Q: What does r²SCAN give for intermetallic CaMg4Sn2 (space group P42/mnm)?
A: The mean Bader basin volume (Ca) is 16.9 Å³, the mean Bader basin volume (Mg) is 11.3 Å³ and the mean Bader basin volume (Sn) is 57.4 Å³.

Task: estimate the r2SCAN+rVV10 result for CsKLiBr3 (space group Cmcm).
Answer: mean Bader basin volume (Cs) 40.7 Å³, mean Bader basin volume (K) 20.9 Å³, mean Bader basin volume (Li) 4.0 Å³ and mean Bader basin volume (Br) 47.2 Å³

Task: estimate the r²SCAN result for rock-salt zinc(II) oxide.
Answer: mean Bader basin volume (Zn) 8.5 Å³ and mean Bader basin volume (O) 11.0 Å³

Task: estimate the r²SCAN result for Na2ZnTi3O8 (sodium zinc titanium oxide) (space group R3m).
Answer: mean Bader basin volume (Na) 8.7 Å³, mean Bader basin volume (Zn) 12.6 Å³, mean Bader basin volume (Ti) 6.9 Å³ and mean Bader basin volume (O) 15.2 Å³

Q: What does r²SCAN give for PdCu14Si (palladium copper silicide) (space group Amm2)?
A: The mean Bader basin volume (Pd) is 15.1 Å³, the mean Bader basin volume (Cu) is 11.4 Å³ and the mean Bader basin volume (Si) is 12.8 Å³.

Q: What does r²SCAN give for olivine-type cadmium orthogermanate (space group Pnma)?
A: The mean Bader basin volume (Cd) is 15.0 Å³, the mean Bader basin volume (Ge) is 8.3 Å³ and the mean Bader basin volume (O) is 14.5 Å³.

Q: What does r2SCAN+rVV10 give for K2Yb2BiP (potassium ytterbium bismuth phosphide) (space group P4mm)?
A: The mean Bader basin volume (K) is 26.2 Å³, the mean Bader basin volume (Yb) is 20.7 Å³, the mean Bader basin volume (Bi) is 62.5 Å³ and the mean Bader basin volume (P) is 50.5 Å³.

Q: What does r2SCAN+rVV10 give for Tb(NO3)3 (space group P21/c)?
A: The mean Bader basin volume (Tb) is 13.1 Å³, the mean Bader basin volume (N) is 5.7 Å³ and the mean Bader basin volume (O) is 14.2 Å³.

Q: What does r2SCAN+U give for SrNi2TeO6 (space group R3)?
A: The mean Bader basin volume (Sr) is 15.0 Å³, the mean Bader basin volume (Ni) is 9.6 Å³, the mean Bader basin volume (Te) is 8.6 Å³ and the mean Bader basin volume (O) is 12.3 Å³.

Task: estimate the r²SCAN result for LiZn(CO3)(OH) (space group Pmn21).
Answer: mean Bader basin volume (Li) 3.1 Å³, mean Bader basin volume (Zn) 10.6 Å³, mean Bader basin volume (H) 1.8 Å³, mean Bader basin volume (C) 3.2 Å³ and mean Bader basin volume (O) 16.1 Å³

Q: What does r2SCAN+rVV10 give for C20H23N3O6S2 (space group P1)?
A: The mean Bader basin volume (C) is 10.6 Å³, the mean Bader basin volume (H) is 5.6 Å³, the mean Bader basin volume (O) is 17.4 Å³, the mean Bader basin volume (N) is 10.0 Å³ and the mean Bader basin volume (S) is 16.4 Å³.

Q: What does r²SCAN give for intermetallic Mg5Pd2ZnIn2 (space group P4/mbm)?
A: The mean Bader basin volume (Mg) is 7.5 Å³, the mean Bader basin volume (Pd) is 31.6 Å³, the mean Bader basin volume (Zn) is 34.8 Å³ and the mean Bader basin volume (In) is 29.9 Å³.

Q: What does r²SCAN give for Mg2Pt5Sn (space group Pbam)?
A: The mean Bader basin volume (Mg) is 5.0 Å³, the mean Bader basin volume (Pt) is 20.2 Å³ and the mean Bader basin volume (Sn) is 15.3 Å³.

Task: estimate the r²SCAN result for Cs3Mo2O6F3 (space group P63/mmc).
Answer: mean Bader basin volume (Cs) 34.7 Å³, mean Bader basin volume (Mo) 9.3 Å³, mean Bader basin volume (O) 17.0 Å³ and mean Bader basin volume (F) 14.9 Å³

Q: What does r²SCAN give for Zr3ZnC2 (zirconium zinc carbide) (space group P63/mmc)?
A: The mean Bader basin volume (Zr) is 13.5 Å³, the mean Bader basin volume (Zn) is 25.0 Å³ and the mean Bader basin volume (C) is 14.7 Å³.

Q: What does r²SCAN give for intermetallic Y3Pt4Ga2 (space group C2/m)?
A: The mean Bader basin volume (Y) is 14.7 Å³, the mean Bader basin volume (Pt) is 26.1 Å³ and the mean Bader basin volume (Ga) is 15.3 Å³.

Task: estimate the r²SCAN result for intermetallic CrFeAl4 (space group P4/mmm).
Answer: mean Bader basin volume (Cr) 16.9 Å³, mean Bader basin volume (Fe) 21.3 Å³ and mean Bader basin volume (Al) 10.4 Å³

Q: What does r2SCAN+rVV10 give for Sr2GaGeAs (space group P21/m)?
A: The mean Bader basin volume (Sr) is 21.3 Å³, the mean Bader basin volume (Ga) is 24.0 Å³, the mean Bader basin volume (Ge) is 41.6 Å³ and the mean Bader basin volume (As) is 36.9 Å³.

Task: estimate the r²SCAN result for K14Ba2O9 (space group P-3).
Answer: mean Bader basin volume (K) 21.9 Å³, mean Bader basin volume (Ba) 28.8 Å³ and mean Bader basin volume (O) 22.8 Å³

Task: estimate the r2SCAN+U result for Rb3K3PuI8 (rubidium potassium plutonium iodide) (space group R-3m).
Answer: mean Bader basin volume (Rb) 31.0 Å³, mean Bader basin volume (K) 23.9 Å³, mean Bader basin volume (Pu) 26.9 Å³ and mean Bader basin volume (I) 61.2 Å³

Task: estimate the r2SCAN+rVV10 result for CdPoI6 (space group C2/m).
Answer: mean Bader basin volume (Cd) 18.6 Å³, mean Bader basin volume (Po) 23.9 Å³ and mean Bader basin volume (I) 48.0 Å³

Q: What does r2SCAN+rVV10 give for Pd3As2S8 (space group P-3m1)?
A: The mean Bader basin volume (Pd) is 17.7 Å³, the mean Bader basin volume (As) is 15.4 Å³ and the mean Bader basin volume (S) is 26.4 Å³.

Task: estimate the r2SCAN+U result for BaLa2CuO5 (barium lanthanum copper oxide) (space group I4cm).
Answer: mean Bader basin volume (Ba) 23.4 Å³, mean Bader basin volume (La) 17.4 Å³, mean Bader basin volume (Cu) 11.2 Å³ and mean Bader basin volume (O) 13.7 Å³

Q: What does r²SCAN give for YInO3 (yttrium indium oxide) (space group P63cm)?
A: The mean Bader basin volume (Y) is 12.5 Å³, the mean Bader basin volume (In) is 13.5 Å³ and the mean Bader basin volume (O) is 14.7 Å³.

Q: What does r2SCAN+rVV10 give for Cs2Cu2NpSe4 (cesium copper neptunium selenide) (space group C2/m)?
A: The mean Bader basin volume (Cs) is 35.6 Å³, the mean Bader basin volume (Cu) is 14.4 Å³, the mean Bader basin volume (Np) is 20.1 Å³ and the mean Bader basin volume (Se) is 31.5 Å³.

Task: estimate the r2SCAN+rVV10 result for C8H16CuF6N4O4V (space group P2/c).
Answer: mean Bader basin volume (N) 11.6 Å³, mean Bader basin volume (H) 3.5 Å³, mean Bader basin volume (Cu) 9.6 Å³, mean Bader basin volume (V) 6.4 Å³, mean Bader basin volume (C) 9.3 Å³ and mean Bader basin volume (O) 21.2 Å³

Q: What does r2SCAN+rVV10 give for RbMnP2S7 (space group C2)?
A: The mean Bader basin volume (Rb) is 28.3 Å³, the mean Bader basin volume (Mn) is 10.3 Å³, the mean Bader basin volume (P) is 9.9 Å³ and the mean Bader basin volume (S) is 29.1 Å³.

Q: What does r²SCAN give for La2RhZn5 (space group Cmcm)?
A: The mean Bader basin volume (La) is 22.4 Å³, the mean Bader basin volume (Rh) is 26.2 Å³ and the mean Bader basin volume (Zn) is 17.8 Å³.

Q: What does r2SCAN+rVV10 give for Tl2GeSe3 (space group P-1)?
A: The mean Bader basin volume (Tl) is 31.0 Å³, the mean Bader basin volume (Ge) is 15.2 Å³ and the mean Bader basin volume (Se) is 32.3 Å³.

Q: What does r2SCAN+U+rVV10 give for HgVSbCl6 (space group P312)?
A: The mean Bader basin volume (Hg) is 45.1 Å³, the mean Bader basin volume (V) is 9.4 Å³, the mean Bader basin volume (Sb) is 18.4 Å³ and the mean Bader basin volume (Cl) is 30.5 Å³.

Q: What does r2SCAN+U+rVV10 give for KCoRhCl6 (potassium cobalt rhodium chloride) (space group C2)?
A: The mean Bader basin volume (K) is 21.7 Å³, the mean Bader basin volume (Co) is 10.5 Å³, the mean Bader basin volume (Rh) is 13.2 Å³ and the mean Bader basin volume (Cl) is 29.0 Å³.

Task: estimate the r²SCAN result for GeIrSe (space group P21).
Answer: mean Bader basin volume (Ge) 15.4 Å³, mean Bader basin volume (Ir) 18.9 Å³ and mean Bader basin volume (Se) 19.8 Å³